Q: What does LDA give for monoclinic Cu2TiTe3 (P2_1/m) (remark: doubtful: it includes the strain energy of another functional's geometry)?
A: The E_f is -0.30 eV atom⁻¹.

Task: estimate the GGA-PBEsol result for cubic LiAg2F4 (Fd-3m).
Answer: E_f -1.48 eV atom⁻¹

Q: What does optPBE-vdW give for Ni3PdSn3 (Cm) (remark: doubtful: it includes the strain energy of another functional's geometry)?
A: The E_f is -0.15 eV atom⁻¹.

Task: estimate the MACE-MPA-0 (machine-learned potential) result for trigonal MnTaNb (P3m1).
Answer: E_f 0.05 eV atom⁻¹

Q: What does GGA-PBEsol give for rhombohedral ScTi2FeO6 (R3)?
A: The E_f is -2.80 eV atom⁻¹.

Q: What does GGA-PBEsol give for hexagonal ordered Sr0.5Ca0.5Pt3In2 (P6/mmm)?
A: The E_f is -0.63 eV atom⁻¹.

Task: estimate the SCAN+rVV10 result for tetragonal Co2WSi3 (P-4m2).
Answer: E_f -0.34 eV atom⁻¹

Task: estimate the r²SCAN result for tetragonal InGaAlAs3 (I4mm).
Answer: E_f -0.17 eV atom⁻¹

Task: estimate the LDA result for cubic Pt7Ir (Fm-3m) (remark: doubtful: it includes the strain energy of another functional's geometry).
Answer: E_f 0.04 eV atom⁻¹

Q: What does PET-OMat-S (machine-learned potential) give for orthorhombic AgCuPdSn (Pmmm)?
A: The E_f is -0.16 eV atom⁻¹.

Task: estimate the r2SCAN+rVV10 result for trigonal Ti3SSe2Te3 (P3m1).
Answer: E_f -1.11 eV atom⁻¹

Q: What does MACE-MPA-0 (machine-learned potential) give for tialite (Al2TiO5)?
A: The E_f is -3.18 eV atom⁻¹.
Experiment gives it a formation enthalpy of -629.9 kcal/mol, or -3.414 eV/atom (298 K).

Task: estimate the r²SCAN result for rhombohedral GdYSb2 (R-3m) (remark: doubtful: it includes the strain energy of another functional's geometry).
Answer: E_f -1.36 eV atom⁻¹

Task: estimate the r2SCAN+D3(BJ) result for C6HCl2N3O6 (C2).
Answer: E_f -0.10 eV atom⁻¹

Q: What does HSE06 give for Ti4CrC2N3 (I4mm) (remark: not the ground state; doubtful)?
A: The E_f is -1.27 eV atom⁻¹.

Task: estimate the rev-vdW-DF2 result for HfSnSe2Te2 (Pm).
Answer: E_f -0.62 eV atom⁻¹

Q: What does MACE-MPA-0 (machine-learned potential) give for rhombohedral Ti3V3MoNi (R-3)?
A: The E_f is -0.07 eV atom⁻¹.

Task: estimate the RPA@r2SCAN result for trigonal MgBi2O6 (P-31m).
Answer: E_f -1.29 eV atom⁻¹

Task: estimate the PET-OMat-S (machine-learned potential) result for hexagonal Ti2CoAl3 (P6_3/mmc).
Answer: E_f -0.45 eV atom⁻¹

Task: estimate the PET-MAD-S 1.6 (machine-learned potential) result for trigonal Te2Se (P-3m1) (remark: doubtful: it includes the strain energy of another functional's geometry).
Answer: E_f 0.07 eV atom⁻¹

Task: estimate the SCAN result for tetragonal Sr3Lu2O5Te (P4/mmm) (remark: doubtful: it includes the strain energy of another functional's geometry).
Answer: E_f -3.18 eV atom⁻¹

Task: estimate the BEEF-vdW result for tetragonal Nb2Ge (I4/mcm) (remark: doubtful: it includes the strain energy of another functional's geometry).
Answer: E_f -0.35 eV atom⁻¹

Task: estimate the r²SCAN result for cubic Ba2BiTaO6 (Fm-3m).
Answer: E_f -2.79 eV atom⁻¹

Task: estimate the LDA result for trigonal Ir2Ga2Sn (P-3m1).
Answer: E_f -0.26 eV atom⁻¹